DFT results

Q: What does PET-OMat-S (machine-learned potential) give for intermetallic YZr₂Ni₃Al₃ (No. 46)?
A: The incompressibility is 114 GPa.

Q: What does GFN1-xTB (tight binding) give for SnSi₇C₈ (No. 160) (+3% biaxial strain in the (0001) plane)?
A: The hole conductivity effective mass (directional harmonic mean) is 1.167 m_e.

Q: What does rev-vdW-DF2 give for AlB₃N₂As₂ (No. 25) (on the lattice of AlB3N2P2)?
A: The calculated Eg^dir is 0.864 eV.

Task: estimate the PET-OMat-S (machine-learned potential) result for the sodium lithium telluride NaLiTe₂ (No. 194).
Answer: ΔHf -0.69 eV atom⁻¹

Q: What does vdW-DF-C09 give for the tantalum vanadium selenide TaVSe₅ (No. 107) (at 4 GPa) (remark: doubtful: it relaxed to a cell whose proportions differ from the given one's by over 8%)?
A: The mean density of states in a window of roughly ±0.2 eV centred on EF is 0.623 states/eV per atom.

Task: estimate the PBEsol result for the indium gallium aluminum oxide InGaAl₂O₆ (No. 8) (+3% biaxial strain in the (100) plane).
Answer: strain energy Es 15.16 meV/atom and average in-plane normal stress (+ tensile, − compressive) 7.371 GPa

Q: What does PBE give for Ti2IrPtSi4 (Pm) (+1% uniaxial strain along [010])?
A: The a-axis length is 4.666 Å, the unit-cell edge length b is 3.888 Å, the lattice parameter c is 6.480 Å, the ρ is 8.412 g/cm³, the mean nearest-neighbour distance is 2.407 Å and the minimum first-shell distance around Ti is 2.381 Å.

Task: estimate the r²SCAN result for the tungsten molybdenum nitride W₃Mo₅N₈ (No. 12) (+1% uniaxial strain along [001]).
Answer: volume 10.1 Å³/atom